Q: What does r2SCAN give for the N_{Si}-C_{Si} complex in diamond cubic silicon [Fd-3m, #227]?
A: The association energy for C_{Si} (q = 0) + N_{Si} (q = 0) -> (C_{Si}–N_{Si}) (q = 0) (isolated defects minus complex) is 0.60 eV and the association energy for C_{Si} (q = 0) + N_{Si} (q = -1) -> (C_{Si}–N_{Si}) (q = -1) (isolated defects minus complex) is 0.92 eV.

Task: estimate the r2SCAN result for the (001) surface of Ru2O5 [C2/c] (ending in O over O and Ru).
Answer: shift of the outer O atoms toward the vacuum, relative to the slab midplane 0.59 Å

Q: What does r2SCAN with HSE06 band edges give for the point defect Li_{Mg} in trigonal MgGeTeO6 [P-31c, #163] (host decomposition products as atomic reservoirs) (remark: further charges may be stable)?
A: The formation energy for EF in the middle of the band gap is 1.30 eV.

Task: estimate the HSE06 result for the point defect C_{O} in monoclinic magnesium metaphosphate (MgP2O6) [C2/c, #15] (8f site at (0.08, 0.11, 0.15)).
Answer: (-/2-) double acceptor level above the valence band 5.66 eV and (-/2-) double acceptor level below the conduction band 2.08 eV

Q: What does r2SCAN give for the (100) surface of Zr2TiZn3 [P4/mmm] (ending in half a plane of Zn over Zr2Ti)?
A: The work function is 4.09 eV.

Task: estimate the r2SCAN+U result for orthorhombic Ba4CoNbO8 (1 1 0) [Cmmm, #65] (outermost layer a half-occupied layer of Co, subsurface BaO).
Answer: local magnetic moment of the topmost Co atoms 2.62 μB

Task: estimate the HSE06 result for the (110) surface of Al2TeO6 [P42/mnm] (ending in 3 O over Al4Te2O6, from the bulk band edges).
Answer: electron affinity (EA) 5.13 eV

Q: What does HSE06 give for trigonal CaZn7O8 (10-10) [P3m1, #156] (outermost layer CaZnO2, subsurface Zn2O2, from the bulk band edges)?
A: The ionisation energy is 5.02 eV.

Q: What does HSE06 give for the (0 1 0) face of orthorhombic barium uranate (BaUO4) [Pbcm, #57] (outermost layer 2 O, subsurface O, from the bulk band edges)?
A: The electron affinity (EA) is 2.36 eV.

Q: What does r2SCAN give for tetragonal ScMnRh2 (1 1 1) [P4/mmm, #123] (outermost layer ScMnRh2, subsurface ScMnRh2)?
A: The surface energy σ is 1.95 J m⁻².

Q: What does r2SCAN+rVV10 with HSE06 band edges give for the point defect H_{i} in trigonal Ba2CaTe3 [P-3m1, #164] (growth conditions most conducive to defect formation)?
A: The E_f(q = +1, EF = E_VBM) is 0.81 eV and the E_f(q = -1, EF = E_VBM) is 2.94 eV.

Task: estimate the HSE06 result for a disordered solid solution of Cr0.5Bi1.5Te3 [R-3m, #166].
Answer: calculated band gap 0.57 eV

Task: estimate the r2SCAN with HSE06 band edges result for the point defect Va_{P} in orthorhombic K2LiAlP2 [Ibam, #72].
Answer: spectral width of the emission at T = 300 K (h⁺ capture, initial q = 0) 0.30 eV

Task: estimate the r2SCAN+U result for hexagonal Ba3Cr2WO9 (10-12) [P63/mmc, #194] (outermost layer a half-occupied layer of Ba, subsurface BaO2).
Answer: shift of the outer Ba atoms toward the vacuum, relative to the slab midplane -0.06 Å

Q: What does r2SCAN with HSE06 band edges give for Ba vacancy in Ba2LaTaO6 [P21/c] (remark: further charges may be stable)?
A: The (2+/-) transition level above the valence band is 0.79 eV, the (2+/-) transition level below the conduction band is 4.31 eV, the (-/2-) double acceptor level above the valence band is 1.11 eV and the (-/2-) double acceptor level below the conduction band is 3.99 eV.

Task: estimate the r2SCAN+rVV10 result for rock-salt calcium selenide (1 0 0) [Fm-3m, #225] (outermost layer CaSe, subsurface CaSe).
Answer: surface energy σ 0.56 J m⁻²

Q: What does r2SCAN with HSE06 band edges give for the point defect Ta_{Hf} in rutile hafnium oxide [P42/mnm, #136]?
A: The zero-phonon line energy E_ZPL for capture of a hole by the defect with charge 0 is 4.39 eV, the structural relaxation energy after a defect of charge 0 captures a hole is 1.12 eV, the average phonon energy ⟨ħω⟩ for hole trapping at a defect of charge 0 is 78 meV, the lower-bound estimate of the Huang–Rhys parameter S for hole trapping in charge state 0 is 14.4, the classical hole capture barrier (q = 0) is 2.39 eV and the photoluminescence peak energy for radiative recombination of a valence-band hole with the defect in charge state 0 is 3.27 eV.

Task: estimate the r2SCAN with HSE06 band edges result for the point defect H_{i} in rhombohedral ZnPdF6 [R-3, #148].
Answer: zero-phonon line energy E_ZPL for capture of a hole by the defect with charge 0 2.62 eV, structural relaxation energy after a defect of charge 0 captures a hole 0.63 eV, photoluminescence peak energy for radiative recombination of a valence-band hole with the defect in charge state 0 2.00 eV and spectral width of the emission at T = 300 K (h⁺ capture, initial q = 0) 0.49 eV

Q: What does r2SCAN with HSE06 band edges give for the point defect Sb_{Ge} in monoclinic Al2Ge2O7 [C2/c, #15]?
A: The no. of unpaired electrons for defect charge +1 is 0.00, the no. of unpaired electrons for defect charge 0 is 1 and the no. of unpaired electrons for defect charge -1 is 0.00.

Q: What does r2SCAN+rVV10 with HSE06 band edges give for the point defect Va_{Ge} in monoclinic Cu2CdGeTe3S [Cm, #8] (growth conditions most conducive to defect formation)?
A: The formation energy for EF in the middle of the band gap is 2.47 eV.

Q: What does r2SCAN with HSE06 band edges give for the point defect In_{Sn} in triclinic In4Sn3O12 [P1, #1] (site 1a: 0.26 0.08 0.54)?
A: The PL band width W(300 K) for electron capture by the 0 state is 0.62 eV.

Task: estimate the HSE06 result for Zr on Al's site next to a vacancy of Al in wurtzite AlN [P63mc] (remark: v_Al can rearrange into a lower defect).
Answer: association energy for Zr_{Al} (q = +1) + Va_{Al} (q = +1) -> (Zr_{Al}–Va_{Al}) (q = +2) (isolated defects minus complex) -0.53 eV, association energy for Zr_{Al} (q = +1) + Va_{Al} (q = 0) -> (Zr_{Al}–Va_{Al}) (q = +1) (isolated defects minus complex) 0.40 eV, association energy for Zr_{Al} (q = +1) + Va_{Al} (q = -1) -> (Zr_{Al}–Va_{Al}) (q = 0) (isolated defects minus complex) 1.40 eV, association energy for Zr_{Al} (q = +1) + Va_{Al} (q = -2) -> (Zr_{Al}–Va_{Al}) (q = -1) (isolated defects minus complex) 1.80 eV and association energy for Zr_{Al} (q = +1) + Va_{Al} (q = -3) -> (Zr_{Al}–Va_{Al}) (q = -2) (isolated defects minus complex) 2.23 eV

Q: What does r2SCAN give for the (001) surface of BaNi2Ge [Pmmn] (ending in Ba over Ni2Ge)?
A: The surface energy σ is 0.54 J m⁻².

Q: What does HSE06 give for the point defect In_{Se} in tetragonal AgIn5Se8 [P-42m, #111] (Wyckoff 4n, x = 0.28, y = 0.28, z = 0.88)?
A: The (+/0) donor level above the valence band is 1.17 eV and the (+/0) donor level below the conduction band is 0.02 eV.